DFT results

DFT (PBE) run on tetragonal Pb₂TiNbO₆ in P4/mmm, #123, at 10 GPa finished: D(E) averaged from about 0.2 eV below to about 0.2 eV above EF = 0.251 states/eV per atom
DFT-LDA run on tetragonal Ti₂CN in P4/mmm, #123 finished: D(E) averaged from about 0.2 eV below to about 0.2 eV above EF = 0.302 states/eV per atom, mean Fermi velocity ⟨vF⟩ = 6.155 10⁵ m/s